First-principles data

r2SCAN run on B2 YAl finished: bulk modulus B = 67 GPa
PBEsol run on yttrium silver selenide YAgSe₂ (P2/m, no. 10) finished: bulk modulus B = 52 GPa
PBEsol run on Mg2Zn2SeTe3 (P-4m2) finished: bulk modulus B = 45 GPa
SevenNet-0 (machine-learned potential) run on yttrium zirconium indium nitride Y₂ZrInN (P4/mmm, no. 123) finished: bulk modulus B = 91 GPa
PBEsol run on CuIn₃As₂Se₂ (P-4m2, no. 115) finished: bulk modulus B = 59 GPa
HSE12 run on BaSrCl4 (R-3m) finished: bulk modulus B = 34 GPa
HSE06 run on Ba₂Ag₂AsBi (P-6m2, no. 187) finished: bulk modulus B = 41 GPa
LDA run on TeAsF (P3m1) finished: bulk modulus B = 49 GPa
PBEsol run on magnesium indium nitride Mg₆In₂N (P4/mmm, no. 123) finished: bulk modulus B = 55 GPa
SevenNet-l3i5 (machine-learned potential) run on LaTiPt2Zn (I-4m2) finished: bulk modulus B = 108 GPa
SevenNet-l3i5 (machine-learned potential) run on intermetallic Mg₄Sc₄ZnAg (Cmmm, no. 65) (remark: doubtful: it relaxed to a cell whose proportions differ from the given one's by over 8%) finished: bulk modulus B = 47 GPa
PBEsol run on AuAsO4 (I-4) finished: bulk modulus B = 51 GPa
MACE-MPA-0 (machine-learned potential) run on Ca₃SbCl₃ (Pm-3m, no. 221) finished: bulk modulus B = 33 GPa
PET-OMat-S (machine-learned potential) run on hafnium niobium molybdenum carbide HfNb₂MoC₄ (P2/m, no. 10) finished: bulk modulus B = 280 GPa
PET-OMat-S (machine-learned potential) run on PdCuZnAl (F-43m) finished: bulk modulus B = 132 GPa
MACE-MPA-0 (machine-learned potential) run on ruthenium antimonide Ru₃Sb₂ (P-3m1, no. 164) finished: bulk modulus B = 168 GPa